Computed values

According to r2SCAN, the (111) surface plane of Heusler Ru2CrGe (Ge termination above Ru, from the bulk band edges) has an ionisation energy of 4.56 eV. According to r2SCAN, the (100) surface of SrCu2(SeO3)2Cl2 [P21] (ending in O over SrSeCl, from the bulk band edges) has an ionisation energy of 6.88 eV. At the HSE06 level, the (0001) surface plane of K3NaP2O6F2 [P-3m1] (half a layer of K termination above F, from the bulk band edges) shows an ionisation energy of 5.97 eV. At the r2SCAN level, the (010) surface of BiO2 [Pnna] (ending in half a plane of Bi over O, from the bulk band edges) shows an ionisation energy of 5.74 eV. According to HSE06, the (101) surface of BaZnPF [P4/nmm] (ending in P over ZnF, from the bulk band edges) has an ionisation energy of 4.55 eV. According to r2SCAN, the (0001) surface plane of TlBe2(BO3)F2 [R32] (half a layer of Tl termination above F, from the bulk band edges) has an ionisation energy of 6.17 eV. At the HSE06 level, the (101) surface plane of RuSi4P4 [P1] (half a layer of P termination above Si, from the bulk band edges) shows an ionisation energy of 5.31 eV. At the HSE06 level, the (10-2) surface plane of SrMgP3O2N5 [P21/c] (PN termination above O, from the bulk band edges) shows an ionisation energy of 6.25 eV.